At the r²SCAN+rVV10 level, the band of the antisymmetric C-H stretch of CH3 bonded to C (4 modes per cell) at the reacting site after the step O-SiMe3* + AlMe2(OiPr) → O-AlMe(OiPr)* + SiMe4 (earlier: SiMe3(NMe2) binds at O-H and loses NMe2 as HNMe2) on hydroxylated α-cristobalite SiO₂(101) (single silanols, 4.9 OH/nm²) (A_cell = 1.6 nm²) (remark: the product may have lower forms) shows an average bond length for the stretching mode of 1.093 Å and a longitudinal interatomic force constant (Cartesian IFC) of the bond of 29.8 eV/Å².